First-principles data

amorphous organosilicate dielectric (SiCOH) with a CH2 bridge fraction of 0.25 (model composition Si32C16O48H32), reaction Si-C + HF → Si-F + H-C of one molecule with one Si-C bond, at one 1.86 Å bond picked as typical, with the attacked Si bonded to 2 O and 2 C, and the leaving C to 2 H and 2 Si at angles of 108°, 110° and 118° to the bond, at the transition state by r2SCAN+rVV10 (remark: the glass is a bond-switching model) => Bader charge of the attacked Si 3.05 e, Bader charge of the leaving C -1.29 e, Bader charge of the molecule's F -0.80 e, Bader charge of the transferred H 0.41 e
porous methylated silica glass (SiCOH) containing two CH3 groups per three Si (modeled by Si27C18O45H54), reaction Si-O + H2 → Si-H + H-O of one molecule with one Si-O bond, at one 1.61 Å bond picked as typical, with the attacked Si bonded to 4 O, and the leaving O to 2 Si at an angle of 143° to the bond, at the transition state by r2SCAN+rVV10 (remark: the glass is a bond-switching model) => Bader charge of the attacked Si 3.22 e, Bader charge of the leaving O -1.56 e, Bader charge of the molecule's attacking H -0.62 e, Bader charge of the transferred H 0.59 e
OH-containing amorphous SiO2 (OH/Si molar ratio 1/6, cell composition Si36O75H6), reaction Si-OH + H2 → Si-H + H2O of one molecule with one Si-OH bond, at one 1.6 Å bond picked for a low product, with the attacked Si bonded to 4 O, and the leaving O to 1 H and 1 Si at an angle of 118° to the bond, in the product by r2SCAN+rVV10 (remark: the glass is a bond-switching model) => Bader charge of the attacked Si 3.12 e, Bader charge of the molecule's attacking H -0.65 e
amorphous SiBCN with 8% H (modelled as Si28B24N54C8H10), reaction Si-N + H2 → Si-H + H-N of one molecule with one Si-N bond, at one 1.9 Å bond picked for a low product, with the attacked Si bonded to 3 N and 1 C, and the leaving N to 1 B and 2 Si at angles of 103° and 154° to the bond, before the molecule comes by r2SCAN+rVV10 (remark: the glass is a bond-switching model) => Bader charge of the attacked Si 2.91 e, Bader charge of the leaving N -2.28 e
silicon-rich hydrogenated amorphous silicon nitride (SiN:H) with 13% H (modelled as Si52N56H16), reaction Si-H + H2O → Si-OH + H2 of one molecule with one Si-H bond, at one 1.49 Å bond picked for a low transition state, with the attacked Si bonded to 1 H, 2 N and 1 Si, and the leaving H to 1 Si, in the product by r2SCAN+rVV10 (remark: the glass is a bond-switching model) => Bader charge of the attacked Si 2.43 e, Bader charge of the molecule's O -1.42 e
Si4O5N2 in non-crystalline form, reaction Si-N + NH3 → Si-NH2 + H-N of one molecule with one Si-N bond, at one 1.71 Å bond picked as typical, with the attacked Si bonded to 1 O and 3 N, and the leaving N to 3 Si at angles of 113° and 119° to the bond, at the transition state by r2SCAN+rVV10 (remark: a learned potential made the glass; the attacked bond doesn't fully break) => Bader charge of the attacked Si 3.14 e, Bader charge of the leaving N -2.16 e, Bader charge of the molecule's N -1.51 e, Bader charge of the transferred H 0.51 e
OSG (SiCOH) with one methyl group per Si atom (modeled as Si22C22O33H66), reaction Si-O + HCl → Si-Cl + H-O of one molecule with one Si-O bond, at one 1.64 Å bond picked for a low transition state, with the attacked Si bonded to O at 1.62, O at 1.64, O at 1.65 and C at 1.84 Å, and the leaving O to 2 Si at an angle of 127° to the bond, at the transition state by r2SCAN+rVV10 (remark: the glass is a bond-switching model) => Bader charge of the attacked Si 3.04 e, Bader charge of the leaving O -1.51 e, Bader charge of the molecule's Cl -0.76 e, Bader charge of the transferred H 0.66 e
fluorinated silica glass (SiOF) at 7 at.% F (simulated as Si36F8O68), reaction Si-F + HF → Si-F + HF of one molecule with one Si-F bond, at one 1.59 Å bond picked for a low product, with the attacked Si bonded to 1 F and 3 O, and the leaving F to 1 Si, at the transition state by r2SCAN+rVV10 (remark: the glass is a bond-switching model) => Bader charge of the attacked Si 3.26 e, Bader charge of the leaving F -0.80 e, Bader charge of the molecule's F -0.81 e, Bader charge of the transferred H 0.73 e
hydrogenated amorphous silicon carbon nitride (SiCN:H) with 39 at.% H (model composition Si36N22C28H54), reaction Si-CH3 + HF → Si-F + CH4 of one molecule with one Si-CH3 bond, at one 1.86 Å bond picked as typical, with the attacked Si bonded to 3 N and 1 C, and the leaving C to 3 H and 1 Si at angles of 109°, 112° and 113° to the bond, in the product by r2SCAN+rVV10 (remark: the glass is a bond-switching model) => Bader charge of the attacked Si 3.14 e, Bader charge of the molecule's F -0.86 e
hydrogenated amorphous SiC with 42 atomic percent hydrogen (simulated as Si40C44H60), reaction Si-CH3 + HF → Si-F + CH4 of one molecule with one Si-CH3 bond, at one 1.89 Å bond picked for a low product, with the attacked Si bonded to 4 C, and the leaving C to 3 H and 1 Si at angles of 104°, 109° and 122° to the bond, in the product by r2SCAN+rVV10 (remark: the glass is a bond-switching model) => Bader charge of the attacked Si 2.94 e, Bader charge of the molecule's F -0.87 e
ZrSiO4 in non-crystalline form, reaction Si-O + H2O → Si-OH + H-O of one molecule with one Si-O bond, at one 1.58 Å bond picked as typical, with the attacked Si bonded to 4 O, and the leaving O to 1 Si and 1 Zr at an angle of 140° to the bond, with the molecule beside it, before it reacts by r2SCAN+rVV10 (remark: a learned potential made the glass; other bonds change too) => Bader charge of the attacked Si 3.24 e, Bader charge of the leaving O -1.46 e, Bader charge of the molecule's O -1.31 e, Bader charge of the transferred H 0.65 e
Hf2Si2O5N2 in non-crystalline form, reaction Si-N + HF → Si-F + H-N of one molecule with one Si-N bond, at one 1.7 Å bond picked as typical, with the attacked Si bonded to 2 O and 2 N, and the leaving N to 3 Si at angles of 122° and 123° to the bond, with the molecule beside it, before it reacts by r2SCAN+rVV10 (remark: a learned potential made the glass; other bonds change too) => Bader charge of the attacked Si 3.18 e, Bader charge of the leaving N -2.33 e, Bader charge of the molecule's F -0.81 e, Bader charge of the transferred H 0.79 e
Si42C10O64 model of amorphous silicon oxycarbide containing 9 at.% carbon and no hydrogen, reaction Si-O + H2 → Si-H + H-O of one molecule with one Si-O bond, at one 1.7 Å bond picked for a low transition state, with the attacked Si bonded to 3 O and 1 C, and the leaving O to 2 Si at an angle of 125° to the bond, with the molecule beside it, before it reacts by r2SCAN+rVV10 (remark: the glass is a bond-switching model) => Bader charge of the attacked Si 3.09 e, Bader charge of the leaving O -1.62 e, Bader charge of the molecule's attacking H 0.00 e, Bader charge of the transferred H 0.00 e
a-SiN:H with 20 at.% H (Si44N62H26 model), reaction Si-N + HBr → Si-Br + H-N of one molecule with one Si-N bond, at one 1.74 Å bond picked for a low transition state, with the attacked Si bonded to 4 N, and the leaving N to 1 H and 2 Si at angles of 115° and 124° to the bond, in the product by r2SCAN+rVV10 (remark: the glass is a bond-switching model; the molecule falls apart with no barrier; the attacked bond doesn't fully break) => Bader charge of the attacked Si 2.96 e, Bader charge of the leaving N -1.71 e, Bader charge of the molecule's Br -0.66 e, Bader charge of the transferred H 0.47 e
organosilicate glass (SiCOH) with one methyl group to three Si (modelled as Si30C10O55H30), reaction Si-O + NH3 → Si-NH2 + H-O of one molecule with one Si-O bond, at one 1.62 Å bond picked as typical, with the attacked Si bonded to 4 O, and the leaving O to 2 Si at an angle of 137° to the bond, at the transition state by r2SCAN+rVV10 (remark: the glass is a bond-switching model) => Bader charge of the attacked Si 3.22 e, Bader charge of the leaving O -1.52 e, Bader charge of the molecule's N -1.54 e, Bader charge of the transferred H 0.62 e
HfSiO4 in non-crystalline form, reaction Si-O + H2O → Si-OH + H-O of one molecule with one Si-O bond, at one 1.68 Å bond picked for a low product, with the attacked Si bonded to 4 O, and the leaving O to 2 Si at an angle of 130° to the bond, at the transition state by r2SCAN+rVV10 (remark: a learned potential made the glass; other bonds change too) => Bader charge of the attacked Si 3.17 e, Bader charge of the leaving O -1.53 e, Bader charge of the molecule's O -1.37 e, Bader charge of the transferred H 0.67 e